GGA-PBEsol predicts that neutral antisite gold on the copper sublattice (Au_Cu) (site 1 of 7) in Au1 Cu14 Rh1 in Amm2 (48-atom supercell, elemental reference states) has an E_form of -0.03 eV.
N12 predicts that a neutral vacancy on the titanium sublattice (V_Ti) (site 1 of 3) in Nb1 Ru6 Ta2 Ti3 in P4mm (24-atom supercell, elemental reference states) has an E_form of 2.26 eV.
HSE gives neutral antisite nickel on the germanium sublattice (Ni_Ge) in Ge1 Ni1 Y1 in Pnma (24-atom supercell, elemental reference states) (remark: doubtful: it includes the strain energy of another functional's geometry) an E_form of 2.05 eV.
rSCAN gives neutral antisite phosphorus on the arsenic sublattice (P_As) (site 1 of 3) in As7 Ga8 P1 in Fmm2 (32-atom supercell, elemental reference states) (remark: doubtful: it includes the strain energy of another functional's geometry) an E_form of -0.08 eV.
mBEEF predicts that a neutral vacancy on the nickel sublattice (V_Ni) (11-fold site) in As2 Ni5 in C2/c (supercell of 28 atoms, under nickel-rich conditions) (remark: doubtful: it includes the strain energy of another functional's geometry) has an E_form of 0.15 eV.
PET-OMat-S (machine-learned potential) predicts that a neutral vacancy on the aluminum sublattice (V_Al) in Al1 Pt1 Sr2 in R3m (28-atom supercell, elemental reference states) has an E_form of 1.05 eV.
rVV10 predicts that a neutral vacancy on the molybdenum sublattice (v_Mo) (site 2 of 2) in Mo3 Te8 V1 in Imm2 (24-atom supercell, elemental reference states) has an E_form of 1.71 eV.
r2SCAN+SOC gives a neutral Ta-on-Nb antisite (site 3 of 4) in Ta4Nb4AsP7 in Cm (32-atom cell, from the pure elements) (remark: doubtful: it includes the strain energy of another functional's geometry) an E_form of 0.18 eV.
mBEEF predicts that a neutral Sb vacancy in Ca4Au3Sb in I4/mmm (32-atom cell, from the pure elements) (remark: doubtful: it includes the strain energy of another functional's geometry) has an E_form of 1.90 eV.
r²SCAN predicts that a neutral Cr vacancy (13-fold site) in Cr5Ir in P4/mmm (24-atom cell, Cr-rich) (remark: doubtful) has an E_form of 1.43 eV.
HSE predicts that a neutral Zn-on-Pd antisite in SrPd2Zn in C2/m (36-atom cell, from the pure elements) (remark: doubtful: it includes the strain energy of another functional's geometry) has an E_form of 1.05 eV.
HSE predicts that a neutral interstitial oxygen atom (O_i) in Cd2 Mg1 Te7 Zn4 in R3m (42-atom supercell, elemental reference states) has an E_form of -0.29 eV.
LDA predicts that a neutral interstitial carbon atom (C_i) in Mn6 N1 in C2/m (supercell of 28 atoms, under manganese-rich conditions) (remark: doubtful: it includes the strain energy of another functional's geometry) has an E_form of -0.16 eV.
r²SCAN gives a neutral arsenic self-interstitial (As_i) in As2 Mg1 O6 in P-31m (27-atom supercell, elemental reference states) an E_form of 6.78 eV.
HSE predicts that a neutral vacancy on the nitrogen sublattice (V_N) (site 6 of 6) in Al2 Ga1 N6 Sc3 in Pm (24-atom supercell, elemental reference states) (remark: doubtful: it includes the strain energy of another functional's geometry) has an E_form of 3.87 eV.
TM gives neutral antisite hafnium on the strontium sublattice (Hf_Sr) in strontium hafnium oxide (SrHfO3) in R-3c (40-atom supercell, elemental reference states) (remark: doubtful: it includes the strain energy of another functional's geometry) an E_form of 4.84 eV.
HSE predicts that a neutral O interstitial in La3InO3 in C2/m (28-atom cell, from the pure elements) (remark: doubtful: it includes the strain energy of another functional's geometry) has an E_form of -4.03 eV.
rVV10 gives a neutral vacancy on the arsenic sublattice (V_As) in As1 Hf2 P1 in P6_3/mmc (32-atom supercell, elemental reference states) (remark: doubtful: it includes the strain energy of another functional's geometry) an E_form of 3.52 eV.
HSE predicts that a neutral vacancy on the zinc sublattice (V_Zn) (site 1 of 7) in Au3 Zn13 in Amm2 (supercell of 32 atoms, under zinc-rich conditions) (remark: doubtful: it includes the strain energy of another functional's geometry) has an E_form of 0.07 eV.
r²SCAN predicts that a neutral Rh vacancy (5-fold site) in Rh5Ge7 in I4mm (36-atom cell, Ge-rich) has an E_form of 2.23 eV.
PET-OMat-S (machine-learned potential) predicts that a neutral vacancy on the palladium sublattice (V_Pd) (next to 3 Cu, 1 Ni and 8 Pd) in Cu1 Ni1 Pd6 in C2/m (32-atom supercell, elemental reference states) has an E_form of 1.30 eV.
r²SCAN predicts that a neutral vacancy on the iridium sublattice (V_Ir) (4-fold site) in Ca2 Ir3 Rh1 Sn4 in P-4m2 (30-atom supercell, elemental reference states) has an E_form of 0.72 eV.
SCAN+rVV10 gives neutral antisite tin on the cadmium sublattice (Sn_Cd) in Cd1 K2 Sn1 in Cmcm (32-atom supercell, elemental reference states) (remark: doubtful: it includes the strain energy of another functional's geometry) an E_form of 0.46 eV.
r2SCAN+rVV10 predicts that a neutral Ni vacancy in Rh5Ni2 in I4/mmm (35-atom cell, Rh-rich) (remark: doubtful: it includes the strain energy of another functional's geometry) has an E_form of 1.88 eV.